compound & space group & case & theory & strain energy [meV per atom] & direction-averaged in-plane stress σip (positive for tension) [GPa] \\
\hline
WS2 & P63/mmc & +1.2% biaxial strain in the (0001) plane & GFN1-xTB (tight binding) & 3.558 & 2.729 \\
GeSc2Se2Te2 & Pmm2 & -0.75% biaxial strain in the (010) plane & GGA-PBE & 1.409 & -0.950 \\